compound & symmetry & system & theory & remark & direction-averaged hole mass mh (harmonic mean) [m₀] \\
\hline
triclinic C14H12Cl6Si2 & #2 & at a pressure of 0.5 GPa & DFT-LDA & doubtful & 5.012 \\
C14H18Br2At2N2 & P-1 & +1.5% uniaxial strain along [100] & GGA-PBEsol & doubtful & 3.732 \\